Cd4S3Se [R3m], +2% biaxial strain in the (0001) plane, other dimensions held | DFT (PBE) | theoretical lowest direct bandgap: 0.603 eV
In2S3 [#166], on the lattice of Sb2S3 | HSE06@PBE | theoretical lowest direct bandgap: 1.786 eV; vs experimental value: unstrained In2S3 (β, I41/amd): smallest direct gap = 2.0 eV (300 K, optical)
Al5BN6 [#146], +2.4% uniaxial strain along [0001], other dimensions held | HSE06@PBE | theoretical energy band gap: 5.62 eV
BaTiO2S [Pm], -0.8% uniaxial strain along [010] | DFT (LDA) | V/N: 17.1 A^3/atom
ScCu2GaO4 [#164], -0.8% uniaxial strain along [0001] | PBE+U | theoretical energy band gap: 1.12 eV
ScHf2TaO8 [#82], +2% biaxial strain in the (001) plane | PET-OMat-S (machine-learned potential) | strain energy E_s: 11.94 meV atom⁻¹ | average in-plane stress (tensile positive): 8.255 GPa
HgZn3S4 [#156], +1% biaxial strain in the (10-10) plane | DFT (PBEsol) | theoretical energy band gap: 0.73 eV
BiSbSe3, freestanding sheet | DFT (PBE) | lowest zone-center optical phonon frequency (negative if imaginary): 42.86 cm⁻¹